reaction Co(tmeda)Cl2* → Co(tmeda)Cl* + Cl* on Si-terminated CoSi2(111) precovered with 8.1 Cl per nm², 1.49 nm² cell, tmeda: tetramethylethylenediamine / RPBE//rev-vdW-DF2 (remark: the surface itself rearranges; the barrier may be far too high, as the path may not begin at the reactant's lowest pose; only an estimate, as no saddle converged) / E<sub>a</sub> from the adsorbed reactant: 2.42 eV
CHCH(CH)O adsorbed on the Ir (100) facet / rev-vdW-DF2 (remark: this method missed its lab check) / energy of formation from CH<sub>4</sub>(g), H<sub>2</sub>O(g) and H<sub>2</sub>(g): 2.96 eV
HZO [Pc], defect pair of substitutional lanthanum on the hafnium site and substitutional fluorine on the oxygen site (LaHf–FO), polar orthorhombic phase, Hf and Zr in alternate (001) planes, charge 0, on the O site with 2 Hf at 2.04 to 2.13 Å and 1 Zr at 2.17 Å, atom: Hf with 6 O at 2.08 to 2.23 Å and 1 F at 2.10 Å, 2.1 Å from the defect / DFT (r2SCAN) / net Bader charge on Hf in the ground state: 2.66 e / defect-induced change in the Bader charge on hafnium: 0.00 e
a-InGaZnO<sub>4</sub> (6.9 OH/nm²), band of the symmetric C-H stretch of CH2 bonded to C and O (3 modes per cell) at the reacting site after the step O-H* + Si(OEt)4 → O-Si(OEt)3* + EtOH, 1.2 nm² per periodic cell / DFT-PBEsol (remark: such values missed their lab check in r2SCAN+rVV10; one small patch, and a learned potential made the glass; the product may have lower forms) / mean harmonic wavenumber weighted by IR intensity: 2937 cm⁻¹
Ga-Zn-O in the amorphous phase (Ga:Zn at. ratio 2:1), O atom (bonded to 1 Ga and 2 Zn; 2.90 Å from the defect) at interstitial H (charge -1; as a hydroxyl; nearest metals Ga at 2.5 Å, Zn at 2.5 Å, Zn at 2.5 Å, Zn at 2.6 Å and Ga at 2.7 Å) / DFT (r2SCAN) (remark: not checked against measurements; a learned potential made the glass; metals trap two of the electrons; includes a lasting rearrangement of the glass; without the cell's charged background, about 0.2 eV higher per unit of positive charge; with the core hole its sign may differ) / O 1s XPS binding energy shift (initial-state approximation) referenced to the mean of all O sites in the defect-free film: -0.89 eV / ΔE<sub>B</sub>(O 1s, initial state) with respect to the same site in the defect-free cell: -0.27 eV
hydroxylated α-Al2O3(0001), with 15.3 bridging OH per nm², intact adsorbed Pt(MeCp)Me3, coverage 0.73 per nm² / r2SCAN on r2SCAN+rVV10 geometries / vacuum level (VL) shift due to the adsorbate, referenced to the adsorbate-free surface: 0.04 eV
otherwise H-covered Si(110), band of the symmetric C-H stretch of CH3 bonded to Si (one mode per cell) at the reacting site after the step SiH3CH3(g) → SiH3* + CH3* (at two bonded surface atoms (bare Si and bare Si)), 1.3 nm² cell / rev-vdW-DF2 (remark: the product may have lower forms) / average length of the bonds undergoing the stretching vibration: 1.102 angstrom
non-crystalline In–Ga–Zn oxide with [In]:[Ga]:[Zn] = 2:1:1, O atom (neighbours Ga at 1.89 Å (which has 4 O), In at 2.14 Å (5 O), In at 2.15 Å (5 O); 2.33 Å from the defect) at an O vacancy with one H 3.7 Å away (charge -1; as H on metal; the missing O was bonded to 1 In, 1 Ga and 1 Zn; the metals nearest to the vacant site are In at 2.2 Å, In at 2.6 Å, Ga at 3.3 Å, Zn at 3.6 Å and Ga at 3.8 Å) / HSE06 ΔSCF on r2SCAN geometries (remark: not checked against measurements; a learned potential made the glass; it may ionize in a larger cell; metals trap two of the electrons, and in HSE06 such forms are almost never as stable as charge +1; includes a lasting rearrangement of the glass; without the cell's charged background, about 0.2 eV higher per unit of positive charge) / O 1s core-level binding energy shift relative to the O average in the defect-free film: 0.28 eV
bare monoclinic ZrO2(-111), C atom (bonded to 2 O and C, and to O of the surface) of intact adsorbed CF3COOH, coverage 0.75 per nm² / r2SCAN ΔSCF on r2SCAN+rVV10 geometries (remark: its lab check passed, but had no case like this; at best metastable, as a reacted form is lower; a bond of the surface opens) / C 1s core-level binding energy (CLBE, from the surface's pre-adsorption vacuum level, aligned to one measured peak): 294.63 eV
an As dangling bond (backed by three Ga) near the interface of HfO2 on GaAs(110), 1.2 Å into the GaAs from interface 2, the lower (110) face of GaAs against HfO2, total charge 0, reaction: As• + H2 → As-H + H / RPBE (remark: one path at one site in one model; not checked against measurements) / E(separated products) − E(separated reactants): 1.89 eV
α-quartz SiO2 [P3221], C on Si's site next to S on O's site, in its lowest form at each charge / DD-r2SCAN (remark: not checked against measurements) / lowest eigenvalue of the elastic dipole tensor in charge state 0 (positive for lattice expansion): -7.3 eV / intermediate eigenvalue of the elastic dipole tensor in charge state 0 (positive for lattice expansion): -2.5 eV / elastic dipole tensor, max. principal value (q = 0, > 0 for expansion): 4.1 eV
the reaction Zn(C2H5)2* → Zn(C2H5)* + C2H5* on Rh(111) precovered with 5.0 C2H5 per nm², 1.01 nm² cell / harmonic transition-state theory on optB88-vdW//rev-vdW-DF2 (remark: the same calculation in rev-vdW-DF2 missed its lab check on clean surfaces' barriers; an adsorbed state may be short-lived; only a state on top of the layer, and a chemisorbed one may have been missed; the saddle has no imaginary mode on a rigid slab; getting through the layer probably has a higher barrier; the saddle is mainly another motion than the bond's breaking; may be too fast, as any rise to the separated fragments isn't counted) / log10 of the forward rate constant in s⁻¹ at 200 °C: 8.0 / log10 of the forward rate constant in s⁻¹ at 300 °C: 8.5 / log10 of the forward rate constant in s⁻¹ at 400 °C: 8.9
interstitial H near the interface of SiO2 on Si(111), 3.4 Å into the amorphous SiO2 from interface 1, bonded to 1 O at charge +1, bonded to 1 Si at charge -1 / hybrid DFT (HSE06) (remark: one site in one model; its rebonding leaves an atom further out short of a bond; the H stays a proton, with its electrons on the stack's own atoms; this method missed its lab check) / a<sub>iso</sub> (29Si, atom with the most spin, q = 0): -236.0 MHz
second transition state in the aqueous cleavage of the Si-C bond of Si(OH)2F-CH2SiH3 (a cluster model of SiC or SiCO) by water (helped by ethylenediamine), 3 further explicit waters, etchant at 1 mol/L, associative path; at this point: Si-C breaks and 2 H transfers / ωB97M-V/SMD//B3LYP-D4 / WBI(Si–C_leaving): 0.17 / IAO charge on the central Si atom: 1.89 e / IAO charge on the leaving C: -1.24 e
rhenium [P6<sub>3</sub>/mmc], free-standing (10-11) slab, 0.42 nm thick,, 4 atomic planes, both surfaces ending in Re 0.35 Å above the adjacent plane as cut / PBEsol on rescaled r2SCAN geometries (remark: not checked against measurements) / formation energy per atom relative to the parent bulk crystal at 0 K: 1.585 eV atom⁻¹ / excess energy per unit nominal surface area at 0 K: 3.66 J m⁻²
BaTiO<sub>3</sub> in the perovskite structure with 1 In and 1 F substituting for Ti and O, respectively, per 8 f.u., lowest-energy configuration found, zero stress, space group P1, pseudocubic axes a ≤ b ≤ c, single-domain response at 0 K and constant strain / DFT (LDA) (remark: the same calculation in r2SCAN+rVV10 missed its lab check; the cell is polar, so this may be a frozen ferroelectric's response) / minimum eigenvalue of the total (electronic + ionic) dielectric tensor: 34.9 / middle eigenvalue of the static dielectric tensor: 46.1 / largest principal component of the total (electronic + ionic) static dielectric tensor: 77.9
gaseous VCl3(SMe), name: trichloro(methanethiolato)vanadium / G0W0@ωB97X-D3(BJ)//ωB97X-D3(BJ) (remark: not checked against measurements) / ionization energy of occupied level 7, counted from the highest, degenerate levels grouped: 12.3 eV / ionization energy of occupied level 8, counted from the highest, degenerate levels grouped: 12.6 eV / ionization energy of occupied level 9, counted from the highest, degenerate levels grouped: 12.7 eV / ionization energy of occupied level 10, counted from the highest, degenerate levels grouped: 13.0 eV / ionization energy of occupied level 11, counted from the highest, degenerate levels grouped: 13.2 eV / ionization energy of occupied level 12, counted from the highest, degenerate levels grouped: 13.6 eV
MoH2(EtCp)2 adsorbed on Mo(110) precovered with 9.1 NH per nm², slab cell with a surface area of 1.75 nm² / optB88-vdW//rev-vdW-DF2 (remark: the same calculation in rev-vdW-DF2 missed its lab check on clean surfaces; the layer rearranges into a higher form than its reference, and a lower one may exist; an adsorbate's ring lies on the surface, and has nearly left its metal; the layer has a lower arrangement that the search missed) / chemisorption or physisorption energy (negative if bound): -2.29 eV
elementary step CH<sub>3</sub>CH<sub>2</sub>OH* → CH<sub>3</sub>CHOH* + H* on the Ru(0001) surface precovered by 1.9 chd nm⁻², 1.59 nm² cell, chd: 1,3-cyclohexadiene / optB88-vdW//rev-vdW-DF2 (remark: the same calculation in rev-vdW-DF2 missed its lab check on clean surfaces' barriers) / E<sub>a</sub> from the adsorbed reactant: 0.84 eV / reverse activation energy relative to the separately adsorbed products: 0.91 eV
NiAl growth by thermal ALD on the aluminum-terminated (100) surface of NiAl with Ni(CH<sub>2</sub>CHCH<sub>2</sub>)<sub>2</sub> as the first precursor and AlH<sub>3</sub>(N(CH<sub>3</sub>)<sub>3</sub>) as the second, doses: 10 Pa for 2 s then 100 Pa for 10 s, with 5 s purges / a mean-field microkinetic model on RPBE//rev-vdW-DF2 (worse than guessing on published processes) (remark: this model missed its lab check; growth from the precursor alone may be false; the model has no sink for the precursor's carbon, so any that stays limits growth; saturation is unsure, as dense layers rebuild the surface; the cycles deposit an excess of the co-reactant's metal; the co-reactant alone keeps depositing its own metal) / net Al loading per cycle at T = 100 °C: 830 atoms/nm² / net Ni loading per cycle at T = 100 °C: 0.00 atoms/nm²
tetragonal perovskite BTO, substitutional platinum on the barium site (PtBa), each chemical potential set to the energy per atom of the pure element / hybrid DFT (HSE06) (remark: the perfect host is probably unstable at 0 K; not converged with the cell's size; an unsure finite-size correction; a hybrid suits this metal reservoir poorly; not checked against measurements) / defect formation energy at the valence band maximum (q = +6): 1.89 eV
polar orthorhombic (Pca21) HfO2 with Li on 6.25% of the cation sites and compensating vacancies on 4.69% of the O sites, stress-free, one quasi-random Hf30Li2O61 cell / DFT (r2SCAN) (remark: not checked against measurements) / a: 5.216 angstrom / b-axis lattice parameter: 5.037 angstrom / lattice parameter c: 5.087 angstrom
non-crystalline In–Ga–Zn oxide with [In]:[Ga]:[Zn] = 2:1:3, Ga atom (bonded to 4 O; 2.98 Å from the defect) at interstitial H (charge -1; as H on metal; nearest metals Zn at 1.7 Å, Ga at 1.8 Å, In at 2.6 Å, Ga at 3.0 Å and Zn at 3.0 Å) / HSE06 on r2SCAN geometries (remark: such values missed their lab check; a learned potential made the glass; usually not the lowest form at this charge) / ⁷¹Ga NMR quadrupolar coupling parameter C_Q: 14.3 MHz
bixbyite indium(III) oxide, defect pair of substitutional nitrogen on the oxygen site and substitutional magnesium on the indium site (NO–MgIn), charge +1, spin 1/2, on the In site with 6 O at a mean 2.19 Å, about C1 symmetry, nucleus: O with 4 In at 2.14 to 2.24 Å, 2.72 Å from the atom with the most spin / DD-PBE0 on HSE06 geometries / ¹⁷O isotropic hyperfine coupling constant: -15.5 MHz / uniaxial hyperfine constant b of the oxygen-17 nucleus (A∥ = a + 2b): -6.25 MHz / ¹⁷O quadrupole coupling constant: 1.72 MHz / N↑ − N↓ in the atom's Voronoi cell: 0.035 electrons
aqueous conversion of [WO2(C7H4O3)(OH)(H2O)]⁻ (distorted octahedral, singlet, ligand bound by 1 carboxyl O and 1 phenolic O) to [WO2(C7H5O3)(OH)2]⁻ (trigonal bipyramidal, singlet, ligand bound by 1 carboxyl O, protonated at phenolic O), balanced by liquid water; ligand, in any protonation state: salicylate / ωB97M-V/SMD//B3LYP-D4 with no outer waters (remark: not checked against measurements) / Gibbs energy change under standard-state conditions at 25 °C: 8.9 kJ/mol
the (10-16)[1-210] symmetric tilt grain boundary in hcp Hf / DFT (r2SCAN) (remark: this method missed its lab check) / grain boundary formation energy: 0.966 J m⁻² / excess volume divided by interface area, δV: 0.20 angstrom
otherwise adsorbate-free InAs(110) surface, reaction CH3* → CH2* + H* (decomposition of an adsorbed fragment; the group's H moves to a surface As atom that is bonded to its site, and its C atom bonds to a surface In atom that is two bonds from its site) at two bonded surface atoms (In-CH3 and As-H), in-plane supercell area 1.57 nm² / transition-state theory on HSE06-D3(BJ)//r2SCAN+rVV10 (remark: r2SCAN+rVV10 missed its lab check on barriers) / log10 of the rate constant in s⁻¹ at 400 °C: -11.9 / log10 of the rate constant in s⁻¹ at 550 °C: -7.4 / log10 of the rate constant in s⁻¹ at 700 °C: -4.2
zircon-type hafnium orthosilicate, defect pair of silicon on the hafnium site and silicon on the hafnium site (SiHf–SiHf), charge +2, C1 symmetry, local vibrational mode: the highest of 4 found about its light atoms, in a phonon gap / DFT (r2SCAN) (remark: further local modes may be missing) / proportion of the vibrational mode's kinetic energy carried by an O neighbour 1.60 Å away from the Si of the defect (greater share of 2 such neighbours): 0.17 / fractional contribution to the mode kinetic energy from a Si atom in the neighbourhood of the defect: 0.14 / proportion of the vibrational mode's kinetic energy carried by one atom of the defect's silicon pair: 0.10 / fraction of the mode's kinetic energy on the other of the two defect Si atoms: 0.09 / fraction of the mode's kinetic energy on one O atom 1.64 Å from the defect Si atom: 0.05 / fraction of the mode's kinetic energy on one O atom 1.68 Å from the defect Si atom: 0.05
tetragonal P42/nmc Hf<sub>0.5</sub>Zr<sub>0.5</sub>O<sub>2</sub> with La substituting 12.5% of the cation sites and F substituting 6.25% of the anion sites, stress-free, Hf<sub>14</sub>Zr<sub>14</sub>La<sub>4</sub>O<sub>60</sub>F<sub>4</sub> SQS supercell, one configuration / r2SCAN+rVV10 (remark: not checked against measurements; the tetragonal cell is distorted, and is tetragonal only on average) / B<sub>H</sub>: 188 GPa / shear modulus (Voigt–Reuss–Hill average): 69 GPa
wurtzite aluminum nitride, defect pair of substitutional magnesium on the aluminum site and substitutional beryllium on the aluminum site (MgAl–BeAl), most stable geometry for each charge state / DD-r2SCAN (remark: not checked against measurements) / lowest eigenvalue of the elastic dipole tensor in charge state 0 (positive for lattice expansion): 2.7 eV / intermediate eigenvalue of the elastic dipole tensor in charge state 0 (positive for lattice expansion): 5.7 eV / elastic dipole tensor, max. principal value (q = 0, > 0 for expansion): 7.8 eV
H transfer to the surface (Si<sub>3</sub>H<sub>8</sub>* → SiH<sub>3</sub>SiH<sub>2</sub>SiH<sub>2</sub>* + H*) on the Si-terminated Mo<sub>3</sub>Si(110) slab with a preadsorbed Cl layer of 8.9 atoms nm⁻², slab cell with a surface area of 1.35 nm² / harmonic transition-state theory on r2SCAN+rVV10//rev-vdW-DF2 (remark: the same calculation in rev-vdW-DF2 missed its lab check on clean surfaces' barriers; the surface itself rearranges; the layer rearranges into a higher form than its reference, and a lower one may exist; an adsorbed state may be short-lived; the barrier may be too high, as the path starts above the reactants' lowest state; the saddle has no imaginary mode on a rigid slab; the barrier may be too low, as DFT didn't follow the whole path) / 300 °C reverse rate constant per site at unit coverages, log10(k/s⁻¹): 0.5
B4 zinc(II) oxide, defect pair of substitutional sodium on the zinc site and substitutional copper on the zinc site (NaZn–CuZn), charge 0, spin 1, about Cs symmetry, nucleus: Cu with 4 O at 1.84 to 1.93 Å, part of the defect and with the most spin / PBEsol on HSE06 geometries (remark: transition-metal guests' couplings missed their lab check; the orbital term is left out, and may be large) / axial hyperfine parameter b of copper-63 (A∥ = a<sub>iso</sub> + 2b): -37.9 MHz